Computed values

Crystal & Symmetry & Method & Effective mass of electrons [m_e] & measured \\
\hline
TiO$_{2}$ & #194 & optB88-vdW & 1.00 & TiO2 (anatase, I41/amd): electron mass 1 m_e (smallest effective mass, slightly oxygen-deficient) \\
InSiTe3 & C2/m & r²SCAN+D3(BJ) & 0.51 & - \\